Calculated properties

Crystal & Symmetry & measured & Method & Result \\
\hline
Al3 Fe5 & I4/mmm, no. 139 & - & r²SCAN & largest site-resolved magnetic moment 2.76 Bohr magnetons; magnetisation μ0M 1.38 T; abs(P(EF)) 51 %; energetic preference for ferromagnetism over the lowest-lying alternative ordering 9 meV per magnetic atom \\
monoclinic InNbO₄ & - & - & r²SCAN & high-frequency dielectric constant ε∞ (r2SCAN) 4.82 \\
Ni2Mn3F10 & C2/m & - & r²SCAN+U & largest site-resolved magnetic moment 4.26 Bohr magnetons; magnetisation μ0M 0.71 T; energetic preference for ferromagnetism over the lowest-lying alternative ordering -31 meV per magnetic atom \\
Cd2 Te3 Tl2 & Cmc2₁, no. 36 & - & r²SCAN & volume per atom 35.2 Å^3/atom \\
B2 H1 Nb2 Rh1 & P4/mbm, no. 127 & - & r²SCAN & volume per atom 10.2 Å^3/atom \\
γ-LiFeO₂ & - & LiFeO2 (cubic, Fm-3m): formation enthalpy -769 kJ/mol (298 K) & PBE+U & ΔHf -1.90 eV/atom \\
Al2 Cu1 Y1 & Cmcm, no. 63 & - & r²SCAN & ΔHf -0.49 eV/atom \\
Ag1 F2 Rb1 & Cmcm, no. 63 & - & r²SCAN & high-frequency dielectric constant ε∞ (r2SCAN) 2.86 \\